{"formula": "one N atom replacing one O atom in a-InGaZnO4 cooled at a rate of 3 K ps⁻¹", "case": "at an O site originally bonded to Zn at 1.98 Å, In at 2.15 Å, In at 2.17 Å, In at 2.19 Å", "xc": "HSE06", "remark": "a learned potential made the glass; not checked against measurements, and a related check on crystals missed; one site in one model", "O vacancy filling energy relative to ½N2 (q = 0 empty, q = -1 filled, EF at the CBM, negative if exothermic) [eV]": 0.31, "O vacancy filling energy relative to ½N2 (q = +2 empty, q = -1 filled, EF at the CBM, negative if exothermic) [eV]": 0.90}
{"formula": "nitrogen substituting for oxygen in amorphous indium gallium zinc oxide (In:Ga:Zn = 1:1:2)", "case": "mean over sites", "xc": "HSE06 (relaxed in HSE06)", "remark": "a learned potential made the glass; not checked against measurements, and a related check on crystals missed", "O vacancy filling energy relative to ½N2 (q = 0 empty, q = -1 filled, EF at the CBM, negative if exothermic) [eV]": 0.24, "O vacancy filling energy relative to ½N2 (q = +2 empty, q = -1 filled, EF at the CBM, negative if exothermic) [eV]": -0.29}
{"formula": "F on O's site in amorphous In-Ga-Zn oxide (In:Ga:Zn = 3:1:1)", "case": "mean over sites", "xc": "r²SCAN", "remark": "a learned potential made the glass; not checked against measurements; the sites that gave a value needn't be typical", "O vacancy filling energy relative to ½F2 (q = 0 empty, q = +1 filled, EF at the CBM, negative if exothermic) [eV]": -5.08, "O vacancy filling energy relative to ½F2 (q = +2 empty, q = +1 filled, EF at the CBM, negative if exothermic) [eV]": -4.24}
{"formula": "F_O defect in a-In-Zn-O (In/Zn = 1/1)", "case": "at an O site originally bonded to Zn at 1.95 Å, In at 2.07 Å, Zn at 2.08 Å, In at 2.14 Å", "xc": "HSE06 (relaxed in HSE06)", "remark": "a learned potential made the glass; not checked against measurements; one site in one model", "O vacancy filling energy relative to ½F2 (q = 0 empty, q = +1 filled, EF at the CBM, negative if exothermic) [eV]": -4.38, "O vacancy filling energy relative to ½F2 (q = +2 empty, q = +1 filled, EF at the CBM, negative if exothermic) [eV]": -4.56}
{"formula": "N_O defect in a-In-Ga-O (In/Ga = 1/2)", "case": "at an O site originally bonded to Ga at 1.84 Å, In at 2.11 Å, In at 2.19 Å", "xc": "DD-PBE0", "remark": "a learned potential made the glass; not checked against measurements, and a related check on crystals missed; one site in one model", "O vacancy filling energy relative to ½N2 (q = 0 empty, q = -1 filled, EF at the CBM, negative if exothermic) [eV]": -0.49, "O vacancy filling energy relative to ½N2 (q = +2 empty, q = -1 filled, EF at the CBM, negative if exothermic) [eV]": -2.78}
{"formula": "N_O defect in a-In-Ga-O (In/Ga = 1/1)", "case": "at an O site originally bonded to Ga at 2.02 Å, In at 2.09 Å, In at 2.17 Å, In at 2.33 Å", "xc": "HSE06", "remark": "a learned potential made the glass; not checked against measurements, and a related check on crystals missed; one site in one model", "O vacancy filling energy relative to ½N2 (q = 0 empty, q = -1 filled, EF at the CBM, negative if exothermic) [eV]": -0.12, "O vacancy filling energy relative to ½N2 (q = +2 empty, q = -1 filled, EF at the CBM, negative if exothermic) [eV]": -1.59}
{"formula": "F_O defect in a-Ga-Zn-O (Ga/Zn = 1/2)", "case": "at an O site originally bonded to Ga at 1.89 Å, Zn at 1.96 Å, Zn at 2.01 Å, Zn at 2.02 Å", "xc": "HSE06", "remark": "a learned potential made the glass; not checked against measurements; one site in one model", "O vacancy filling energy relative to ½F2 (q = 0 empty, q = +1 filled, EF at the CBM, negative if exothermic) [eV]": -4.27, "O vacancy filling energy relative to ½F2 (q = +2 empty, q = +1 filled, EF at the CBM, negative if exothermic) [eV]": -4.81}
{"formula": "F_O defect in a-In-Zn-O (In/Zn = 5/1)", "case": "at an O site originally bonded to In at 2.08 Å, In at 2.17 Å, In at 2.28 Å, In at 2.29 Å", "xc": "HSE06", "remark": "a learned potential made the glass; not checked against measurements; one site in one model", "O vacancy filling energy relative to ½F2 (q = +2 empty, q = +1 filled, EF at the CBM, negative if exothermic) [eV]": -2.89}
{"formula": "F_O defect in a-In-Ga-O (In/Ga = 2/1)", "case": "at an O site originally bonded to Ga at 1.85 Å, In at 2.17 Å, In at 2.18 Å, Ga at 2.23 Å", "xc": "r²SCAN", "remark": "a learned potential made the glass; not checked against measurements; one site in one model", "O vacancy filling energy relative to ½F2 (q = 0 empty, q = +1 filled, EF at the CBM, negative if exothermic) [eV]": -4.83, "O vacancy filling energy relative to ½F2 (q = +2 empty, q = +1 filled, EF at the CBM, negative if exothermic) [eV]": -3.78}
{"formula": "N_O defect in a-Ga-Zn-O (Ga/Zn = 5/1)", "case": "at an O site originally bonded to Ga at 1.85 Å, Ga at 1.85 Å, Ga at 1.89 Å", "xc": "HISS", "remark": "a learned potential made the glass; not checked against measurements, and a related check on crystals missed; one site in one model", "O vacancy filling energy relative to ½N2 (q = 0 empty, q = -1 filled, EF at the CBM, negative if exothermic) [eV]": -1.34, "O vacancy filling energy relative to ½N2 (q = +2 empty, q = -1 filled, EF at the CBM, negative if exothermic) [eV]": -2.24}
{"formula": "F_O defect in a-Ga-Zn-O (Ga/Zn = 1/5)", "case": "mean over sites", "xc": "DD-PBE0", "remark": "a learned potential made the glass; not checked against measurements", "O vacancy filling energy relative to ½F2 (q = 0 empty, q = +1 filled, EF at the CBM, negative if exothermic) [eV]": -3.58, "O vacancy filling energy relative to ½F2 (q = +2 empty, q = +1 filled, EF at the CBM, negative if exothermic) [eV]": -5.33}
{"formula": "nitrogen substituting for oxygen in amorphous indium gallium zinc oxide (In:Ga:Zn = 10:1:1)", "case": "at an O site originally bonded to In at 2.09 Å, In at 2.15 Å, In at 2.26 Å, In at 2.42 Å", "xc": "HISS", "remark": "a learned potential made the glass; not checked against measurements, and a related check on crystals missed; one site in one model", "O vacancy filling energy relative to ½N2 (q = 0 empty, q = -1 filled, EF at the CBM, negative if exothermic) [eV]": 0.31, "O vacancy filling energy relative to ½N2 (q = +2 empty, q = -1 filled, EF at the CBM, negative if exothermic) [eV]": -0.26}
{"formula": "F_O defect in a-In-Ga-O (In/Ga = 3/1)", "case": "at an O site originally bonded to Ga at 1.93 Å, Ga at 1.93 Å, In at 2.13 Å", "xc": "HSE06 (relaxed in HSE06)", "remark": "a learned potential made the glass; not checked against measurements; one site in one model", "O vacancy filling energy relative to ½F2 (q = 0 empty, q = +1 filled, EF at the CBM, negative if exothermic) [eV]": -4.43, "O vacancy filling energy relative to ½F2 (q = +2 empty, q = +1 filled, EF at the CBM, negative if exothermic) [eV]": -3.45}
{"formula": "nitrogen substituting for oxygen in amorphous indium gallium zinc oxide (In:Ga:Zn = 1:3:2)", "case": "at an O site originally bonded to Ga at 1.82 Å, Ga at 1.83 Å, Zn at 1.99 Å", "xc": "HSE06 (relaxed in HSE06)", "remark": "a learned potential made the glass; not checked against measurements, and a related check on crystals missed; one site in one model", "O vacancy filling energy relative to ½N2 (q = 0 empty, q = -1 filled, EF at the CBM, negative if exothermic) [eV]": -0.18, "O vacancy filling energy relative to ½N2 (q = +2 empty, q = -1 filled, EF at the CBM, negative if exothermic) [eV]": -2.12}
{"formula": "nitrogen substituting for oxygen in amorphous indium gallium zinc oxide (In:Ga:Zn = 3:1:2)", "case": "at an O site originally bonded to Ga at 1.95 Å, In at 2.08 Å, In at 2.19 Å, In at 2.27 Å", "xc": "HISS", "remark": "a learned potential made the glass; not checked against measurements, and a related check on crystals missed; one site in one model", "O vacancy filling energy relative to ½N2 (q = 0 empty, q = -1 filled, EF at the CBM, negative if exothermic) [eV]": 0.33, "O vacancy filling energy relative to ½N2 (q = +2 empty, q = -1 filled, EF at the CBM, negative if exothermic) [eV]": -1.82}
{"formula": "F_O defect in a-Ga-Zn-O (Ga/Zn = 1/1)", "case": "at an O site originally bonded to Ga at 1.83 Å, Ga at 1.88 Å, Zn at 1.99 Å", "xc": "HISS", "remark": "a learned potential made the glass; not checked against measurements; one site in one model", "O vacancy filling energy relative to ½F2 (q = 0 empty, q = +1 filled, EF at the CBM, negative if exothermic) [eV]": -3.99, "O vacancy filling energy relative to ½F2 (q = +2 empty, q = +1 filled, EF at the CBM, negative if exothermic) [eV]": -5.95}
{"formula": "F on O's site in amorphous In-Ga-Zn oxide (In:Ga:Zn = 5:1:3)", "case": "at an O site originally bonded to Zn at 2.10 Å, In at 2.10 Å, In at 2.12 Å, In at 2.33 Å", "xc": "HSE06 (relaxed in HSE06)", "remark": "a learned potential made the glass; not checked against measurements; one site in one model", "O vacancy filling energy relative to ½F2 (q = 0 empty, q = +1 filled, EF at the CBM, negative if exothermic) [eV]": -4.29, "O vacancy filling energy relative to ½F2 (q = +2 empty, q = +1 filled, EF at the CBM, negative if exothermic) [eV]": -3.87}
{"formula": "F on O's site in amorphous In-Ga-Zn oxide (In:Ga:Zn = 2:1:2)", "case": "at an O site originally bonded to Zn at 1.93 Å, Zn at 1.93 Å, In at 2.16 Å, In at 2.22 Å", "xc": "HSE06", "remark": "a learned potential made the glass; not checked against measurements; one site in one model", "O vacancy filling energy relative to ½F2 (q = 0 empty, q = +1 filled, EF at the CBM, negative if exothermic) [eV]": -4.56, "O vacancy filling energy relative to ½F2 (q = +2 empty, q = +1 filled, EF at the CBM, negative if exothermic) [eV]": -4.79}
{"formula": "N_O defect in a-In-Zn-O (In/Zn = 1/3)", "case": "at an O site originally bonded to Zn at 1.98 Å, Zn at 2.03 Å, Zn at 2.04 Å, In at 2.06 Å", "xc": "DD-PBE0", "remark": "a learned potential made the glass; not checked against measurements, and a related check on crystals missed; one site in one model", "O vacancy filling energy relative to ½N2 (q = 0 empty, q = -1 filled, EF at the CBM, negative if exothermic) [eV]": 0.85, "O vacancy filling energy relative to ½N2 (q = +2 empty, q = -1 filled, EF at the CBM, negative if exothermic) [eV]": 0.88}
{"formula": "N_O defect in a-In-Zn-O (In/Zn = 1/2)", "case": "at an O site originally bonded to Zn at 2.02 Å, Zn at 2.04 Å, In at 2.09 Å, In at 2.16 Å", "xc": "DD-PBE0", "remark": "a learned potential made the glass; not checked against measurements, and a related check on crystals missed; one site in one model", "O vacancy filling energy relative to ½N2 (q = 0 empty, q = -1 filled, EF at the CBM, negative if exothermic) [eV]": 0.94, "O vacancy filling energy relative to ½N2 (q = +2 empty, q = -1 filled, EF at the CBM, negative if exothermic) [eV]": 0.88}
{"formula": "N_O defect in a-In-Ga-O (In/Ga = 1/5)", "case": "at an O site originally bonded to Ga at 1.87 Å, Ga at 1.89 Å, In at 2.13 Å", "xc": "HSE06 (relaxed in HSE06)", "remark": "a learned potential made the glass; not checked against measurements, and a related check on crystals missed; one site in one model", "O vacancy filling energy relative to ½N2 (q = 0 empty, q = -1 filled, EF at the CBM, negative if exothermic) [eV]": -0.80}